DFT results

With r2SCAN + Kubo-Greenwood on PBEsol geometries, we obtain for randomly located fluorine interstitial defects (F_i) in cubic Al3 Sc1 (space group Pm-3m, no. 221) (concentration of 5.8 per 100 host sites, no thermal vibrations, isotropic average) (remark: not checked against measurements; the interstitials may not be on their most stable site) a residual resistivity of 68.5 μΩ cm and a residual resistivity per defect concentration of 12 μΩ cm per % of sites.
With DFT (r2SCAN), we obtain for a Ga atom (bonded to 4 O and 1 H; to 4 O without the defect; 1.78 Å from the defect) at an O vacancy holding one H (charge +1; as H on metal; the missing O was bonded to 3 Ga; nearest metals Ga at 1.8 Å, Ga at 2.2 Å, Ga at 2.3 Å, Ga at 3.1 Å and Ga at 3.6 Å) in amorphous Ga2O3 (remark: not checked against measurements; a learned potential made the glass; without the cell's charged background, about 0.2 eV higher per unit of positive charge; with the core hole its sign may differ) an initial-state Ga 1s binding-energy shift (relative to its element's mean in the defect-free film) of 0.21 eV and an initial-state Ga 1s binding-energy shift (relative to the same atom without the defect) of 0.33 eV.
With DFT (r2SCAN), we obtain for an isolated 0.76 nm thick (111) slab of cubic Os1 Si1 (space group Pm-3m, no. 221) (9 atomic planes thick, silicon outermost on each side) (remark: this method missed its lab check on elements' work functions) a work function of 5.24 eV.
With PBEsol on rescaled r2SCAN geometries, we obtain for an isolated 1.91 nm thick (111) slab of cubic N1 Ta1 (space group Fm-3m, no. 225) (15-atomic-layer slab, Ta termination on both surfaces, 300 K, current ∥ [1-21]) (remark: not checked against measurements) a ballistic conductance per width of 23.0 G₀/nm, a ballistic conductance per cross-sectional area of 0.941 ×10¹⁵ S/m², a ratio to the bulk's ballistic conductance per area of 0.562 and a ratio to the bulk's conductivity (at the same constant relaxation time) of 0.380.
Calculations on In/Lu co-doped rocksalt AlN with 4.17% In and 4.17% Lu on the cation sites (fully relaxed Al$_{44}$In$_2$Lu$_2$N$_{48}$ supercell, one special quasi-random structure) with DFT-LDA (remark: the same calculation in r2SCAN+rVV10 missed its lab check) yield an energy relative to the wurtzite phase of 250.4 meV per formula unit.
Calculations on cubic As1 B1 (space group F-43m, no. 216) (under [111] uniaxial compressive stress) with DFT (r2SCAN) yield a transverse strain (perpendicular to the load and to [1-10], at 12% compressive strain) of 1.8 %, a transverse strain (perpendicular to the load and to [1-10], at 14% compressive strain) of 2.3 %, a transverse strain (perpendicular to the load and to [1-10], at 16% compressive strain) of 2.8 %, a transverse strain (perpendicular to the load and to [1-10], at 18% compressive strain) of 3.4 %, a transverse strain (perpendicular to the load and to [1-10], at 20% compressive strain) of 4.1 % and a transverse strain (perpendicular to the load and to [1-10], at 22% compressive strain) of 4.9 %.
With r2SCAN+rVV10, we obtain for a 5-atom Mn cluster on Ru(0001), with a quarter layer of O in hcp hollows (2×2) (lowest heaped or upright form) (remark: the slab's magnetism may be an artefact) a shortest Mn-Mn distance within the cluster of 2.49 Å, a shortest distance to a surface O atom of 1.91 Å, a net Bader charge on the cluster of 2.26 e, a net Hirshfeld spin moment on the cluster of 5.1 μB and an adhesion energy against the free cluster frozen in this shape (positive if bound) of 10.62 eV.
Calculations on the transition state of the gas-phase protolysis ScCp3 + N2H4 → Sc(NH2NH)Cp2 + CpH (step 2 of the 2-step singlet mechanism) with ωB97X-D3(BJ) yield a H-C distance (bond that the reaction forms) of 1.39 Å and a H-C Mayer bond order (bond that the reaction forms) of 0.58.